With rev-vdW-DF2, we obtain for the cyclic fragment cyclo[C(CHCH₂)CCHCHCH] on the Si-terminated IrSi(011) slab (cell axes b < a < c) (remark: this method missed its lab check) an E_f (vs. CH₄(g), H₂(g)) of 7.07 eV.
With RPBE//rev-vdW-DF2, we obtain for Ti(N(CH3)2)2NCl adsorbed on N/Ti-terminated TiN(100) (remark: the same calculation in rev-vdW-DF2 missed its lab check) a formation energy relative to Ti(s), CH₄(g), NH₃(g), HCl(g) and H₂(g) of 1.94 eV.
With r2SCAN+rVV10//rev-vdW-DF2, we obtain for adsorbed PO on Ru(0001) (remark: the same calculation in rev-vdW-DF2 missed its lab check) a ΔE_form with H₂O, PH₃ and H₂ gases as the energy reference of -2.19 eV.
Calculations on interstitial F in amorphous In-Ga-Zn oxide (In:Ga:Zn = 3:1:1) (at a site where it rests at charge -1 as a fluoride ion, with F bonded to Zn at 2.13 Å, In at 2.21 Å, Ga at 2.24 Å, Fermi level at the conduction band minimum, against ½F2) with r2SCAN meta-GGA (remark: a learned potential made the glass; not checked against measurements; one site in one model) yield a formation energy of the defect in the -1 charge state of -2.91 eV.
With HSE06 hybrid DFT, we obtain for a single F-for-O substitution in an amorphous oxide with cation composition In:Ga:Zn = 2:1:3 (replacing O that was bonded to In at 2.15, 2.18, 2.22 and 2.28 Å, Fermi energy at the conduction band edge, with respect to ½F₂ and ½O₂) (remark: a learned potential made the glass; not checked against measurements; one site in one model) a formation energy of the defect in the +1 charge state of -1.42 eV.
With HISS, we obtain for O_i near the amorphous SiO₂/amorphous InGaZnO₄ interface, model 2 (1.1 Å into the amorphous InGaZnO4 from interface 2, bonded to 2 In + 1 Zn at charge +2, bonded to 2 In + 1 Zn at charge -2, Fermi level at the VBM of amorphous InGaZnO4, against O2 molecules) (remark: one site in one model; the defect moves or rebonds away from this site; not checked against measurements) a formation energy, charge state +2 of -2.05 eV, a formation energy, charge state +1 of -1.15 eV and a formation energy, charge state 0 of 0.52 eV.
Calculations on a SiBrCl₂ surface species on tetragonal MoSi₂(110) with Mo and Si in the outermost layer with rev-vdW-DF2 (remark: this method missed its lab check) yield an E_f (vs. HCl(g), SiH₄(g), HBr(g), H₂(g)) of -4.24 eV.
Calculations on O interstitial in an amorphous In-Ga mixed oxide (In:Ga = 3:1 by moles of metal) (site that forms a peroxide in charge state 0, with O–In bond lengths of 2.12 and 2.24 Å for one O and 2.20 and 2.28 Å for the other, E_F at the CBM, referenced to ½O₂) with HSE06 (relaxed in HSE06) (remark: a learned potential made the glass; not checked against measurements, and a related check on crystals missed; one site in one model) yield a formation energy of the defect in the 0 charge state of 0.96 eV, a formation energy of the defect in the -1 charge state of 0.86 eV and a formation energy of the defect in the -2 charge state of -0.04 eV.
Calculations on adsorbed CH₃CH₂CH₂ on W(110) with rev-vdW-DF2 (remark: this method missed its lab check) yield an E_f (vs. CH₄(g), H₂(g)) of 0.87 eV.
Calculations on a single Cl-for-O substitution in an amorphous oxide with cation composition In:Ga:Zn = 1:2:1 (O site, original bond lengths 1.86 Å (Ga), 2.06 Å (In), 2.16 Å (In), Fermi energy at the CBM, relative to ½Cl₂ and ½O₂) with HISS (remark: a learned potential made the glass; not checked against measurements; one site in one model; may include the glass's own relaxation; the ion has left its site, so it's more like an interstitial near a neutral vacancy) yield a formation energy of the defect in the -1 charge state of 2.37 eV.
Calculations on C adatom on Rh(111) precovered with 13.9 O atoms per nm² (cell cross-section 1.01 nm^2) with rev-vdW-DF2 (remark: this method missed its lab check on clean surfaces; an adsorbed atom has sunk below the surface) yield an E_f (vs. CH₄(g), H₂(g)) of 2.02 eV and an E_ads − E_ads(clean surface), positive if weaker of 0.63 eV.
With RPBE//rev-vdW-DF2, we obtain for NH₂NH on F-precovered Ir(111) (7.8 F/nm²) (cell cross-section 1.03 nm^2) (remark: the same calculation in rev-vdW-DF2 missed its lab check on clean surfaces) an E_f (vs. NH₃(g), H₂(g)) of 0.27 eV and an E_ads − E_ads(clean surface), positive if weaker of -1.14 eV.
Calculations on oxygen interstitial (O_i) in a-InGaZnO₄ quenched at a rate of 3 K/ps (at a site where it rests at charge 0 as a peroxide ion, with O bonded to Ga at 2.06 Å, In at 2.37 Å, In at 2.44 Å, and O bonded to Ga at 1.86 Å, In at 2.44 Å, Fermi level at the conduction band minimum, against ½O2) with HSE06 hybrid DFT (remark: a learned potential made the glass; not checked against measurements, and a related check on crystals missed; one site in one model) yield a formation energy of the defect in the -2 charge state of -0.98 eV.
With r2SCAN meta-GGA, we obtain for H_O (one H on an O site) in amorphous In-Ga-Zn oxide with In:Ga:Zn = 10:1:1 (site-averaged, E_F at the CBM, relative to ½O₂ and ½H₂) (remark: a learned potential made the glass; not checked against measurements; some of its traps are shallow in r2SCAN, and may ionise in a larger cell) a formation energy of the defect in the -1 charge state of 5.23 eV.
Calculations on CH3CH2C adsorbed on Si-terminated TaSi2(10-12) with r2SCAN+rVV10//rev-vdW-DF2 (remark: the same calculation in rev-vdW-DF2 missed its lab check) yield an E_f (vs. CH₄(g), H₂(g)) of 2.08 eV.
Calculations on interstitial O in amorphous In-Ga-Zn oxide (In:Ga:Zn = 1:4:1) (at a site where it rests at charge 0 as a peroxide ion, with O bonded to Ga at 2.03 Å, Ga at 2.10 Å, and O bonded to Zn at 2.03 Å, In at 2.17 Å, In at 2.25 Å, Fermi level at the conduction band minimum, against ½O2) with HISS (remark: a learned potential made the glass; not checked against measurements, and a related check on crystals missed; one site in one model) yield a formation energy of the defect in the 0 charge state of 0.80 eV and a formation energy of the defect in the -2 charge state of -3.07 eV.
With DD-PBE0, we obtain for O interstitial in an amorphous In-Zn mixed oxide (In:Zn = 2:1 by moles of metal) (at a site where it rests at charge 0 as a peroxide ion, with O bonded to Zn at 1.96 Å, In at 2.20 Å, In at 2.56 Å, and O bonded to Zn at 2.03 Å, In at 2.23 Å, Fermi level at the conduction band minimum, against ½O2) (remark: a learned potential made the glass; not checked against measurements, and a related check on crystals missed; one site in one model) a formation energy of the defect in the 0 charge state of 0.58 eV and a formation energy of the defect in the -2 charge state of -0.81 eV.
With HISS, we obtain for interstitial N₂ in a-InGaZnO with In:Ga:Zn = 2:2:1 (next to a void, where at charge 0 it settles as molecular N₂, both N atoms lacking metal bonds, Fermi level at the bottom of the conduction band, N₂ gas as the reference state) (remark: a learned potential made the glass; not checked against measurements; without dispersion; one site in one model) a formation energy of the defect in the 0 charge state of 0.10 eV.
Calculations on interstitial N₂ in a-InGaZnO with In:Ga:Zn = 3:2:1 (next to a cavity, relaxed structure at charge 0: N₂ molecule bound to In through one N at 2.63 Å, other N not metal-bound, E_F at CBM, vs. N₂(g)) with r2SCAN meta-GGA (remark: a learned potential made the glass; not checked against measurements; without dispersion; one site in one model) yield a formation energy of the defect in the 0 charge state of 0.89 eV.
Calculations on Ru(CH3)Cl(CO)3 adsorbed on Al-terminated RuAl(100) with r2SCAN+rVV10//rev-vdW-DF2 (remark: the same calculation in rev-vdW-DF2 missed its lab check; some starts fell apart, so it may be short-lived) yield a formation energy relative to Ru(s), CH₄(g), H₂O(g), HCl(g) and H₂(g) of 4.53 eV.
With rev-vdW-DF2, we obtain for SiN(C(CH₃)(NCH₃))(CH₃) adsorbed on the Co(0001) surface (remark: this method missed its lab check) an E_f (vs. CH₄(g), NH₃(g), SiH₄(g), H₂(g)) of 2.58 eV.
With optB88-vdW//rev-vdW-DF2, we obtain for the SiH₂OCH(CH₃)₂ adsorbate on (021)-oriented C49 TiSi₂ terminated by its Si plane (lattice constants a < c < b) (remark: the same calculation in rev-vdW-DF2 missed its lab check) an E_f (vs. CH₄(g), H₂O(g), SiH₄(g), H₂(g)) of 0.21 eV.
With RPBE//rev-vdW-DF2, we obtain for CH₃CH(CH₂)NC(CH₂)N on Ni/Si-terminated NiSi(111) (remark: the same calculation in rev-vdW-DF2 missed its lab check) a ΔE_form with CH₄, NH₃ and H₂ gases as the energy reference of 6.14 eV.
Calculations on NH/TiSi(210) (Si termination, lattice parameters b < c < a) with rev-vdW-DF2 (remark: this method missed its lab check) yield an E_f (vs. NH₃(g), H₂(g)) of -0.94 eV.